Computed values

Calculations on the surface reaction CH3CH(CH3)OH_ads → CH3CH(CH2)OH_ads + H_ads on Ru(0001) with 9.8 × 10¹⁴ cm⁻² of preadsorbed O (cell cross-section 1.02 nm^2) with harmonic transition-state theory on rev-vdW-DF2 (remark: this method missed its lab check on clean surfaces' barriers; the barrier may be too high, as the path starts above the reactants' lowest state; any barrier to entering the layer is left out; may be too fast, as any rise to the separated fragments isn't counted) yield a log10 of the reactive sticking probability at 300 °C, assuming no blocking by the layer of -2.3.